{"compound": "CdI2", "system": "2D sheet", "method": "HSE06@PBE", "computed energy band gap [eV]": 3.35}
{"compound": "WS3", "space_group": "Pm-3m", "system": "+3% (001) biaxial strain", "method": "optB88-vdW", "computed energy band gap [eV]": 0.00}
{"compound": "AuCu4In3", "space_group": "P-6m2", "system": "on the lattice of AuPd4In3", "method": "DFT (r2SCAN)", "computed energy band gap [eV]": 0.00}
{"compound": "Cs2PbO3", "space_group": "Cmcm", "system": "+3% biaxial strain in (001), no Poisson relaxation", "method": "HSE06@PBE", "computed energy band gap [eV]": 2.76}